According to r²SCAN, Y4MgIr in F-43m has a bulk modulus of 58 GPa.

At the r²SCAN level, a (133) slab of Li2Ca6Zn in Fmmm shows a work function of 2.98 eV.

At the HSE06 level, In2TeS2 in Cc shows a computed band gap of 1.00 eV.

At the r2SCAN+rVV10 level, NaCl-type DyP (remark: 4f moments left out) shows a net magnetic moment of 0.00 μB/atom.